PBEsol predicts that Ti3NiSi4 (space group Pm) has a volume of 14 Å^3/atom.

LDA gives SnSi2C3 (space group I-4m2) (+1.2% biaxial strain in the (001) plane) a volume of 12 Å^3/atom.

LDA predicts that ScAg2 (space group I4/mmm) has a volume of 17 Å^3/atom.

SevenNet-l3i5 (machine-learned potential) predicts that Cu2CdSnTe2S2 (space group Fmm2) (+3% biaxial strain in the (001) plane) has a volume of 26 Å^3/atom.